A Sn-on-In substitution (Sn_In) in bixbyite indium(III) oxide [Ia-3, #206] (1 × 10²⁰ cm⁻³ defects in the +1 charge state on S6 indium sites, excluding phonon scattering by free carriers) was studied in PBEsol (partly with r²SCAN force constants) + T-matrix and Boltzmann transport (remark: the same calculation in r2SCAN missed its lab check on dopants that give free carriers; the defect's scattering is probably a little low), where its mean phonon-defect scattering rate from the force-constant change alone (0.5 THz) equals 0.0021 ns⁻¹, its mean phonon-defect scattering rate from the force-constant change alone (1 THz) equals 0.032 ns⁻¹, its mean phonon-defect scattering rate from the force-constant change alone (1.5 THz) equals 0.16 ns⁻¹, its mean phonon-defect scattering rate from the force-constant change alone (2 THz) equals 0.54 ns⁻¹, its mean phonon-defect scattering rate from the force-constant change alone (3 THz) equals 6.9 ns⁻¹ and its mean phonon-defect scattering rate from the force-constant change alone (4 THz) equals 11 ns⁻¹.